Computed values

* tetragonal MgCuSTe in P4/mmm, no. 123, under an applied pressure of 4.5 GPa: PBEsol RI at 589 nm 1.667, Im(ñ) at 589 nm 0.826, RI at 193 nm 2.092, Im(ñ) at 193 nm 2.099
* tetragonal Rb2TlGaCl6 in P4/mmm, no. 123: PET-OMat-S (machine-learned potential) atomic volume 31.5 Å³ per atom
* tetragonal LiFeO2 in I41/amd, no. 141, two-up, two-down spin sequence: LDA calculated energy gap 0.00 eV
* SrCuS2 in Cmcm: HSE06 calculated energy gap 0.00 eV